{"formula": "(001)-oriented GeSi3 surface", "sg": "No. 12", "case": "hydrogen-terminated film, 20.0 Å thick", "xc": "HSE06@PBE", "ionization energy [eV]": 4.9}
{"formula": "RuSrBaO4", "sg": "No. 107", "xc": "HSE06 hybrid DFT", "theoretical band-gap energy [eV]": 0.0}
{"formula": "BiSbSe3", "sg": "R3m", "case": "sheet, 3 layers", "xc": "DFT-LDA", "remark": "doubtful", "ionization energy [eV]": 5.5}
{"formula": "PbSi2N4", "sg": "Cc", "xc": "DFT (PBE)", "cell length a [Å]": 6.719, "cell length b [Å]": 10.16, "c-axis length [Å]": 5.906, "crystal density [g cm⁻³]": 6.255, "average nearest-neighbor distance ⟨dNN⟩ [Å]": 1.791, "conventional unit cell angle β [°]": 122.7}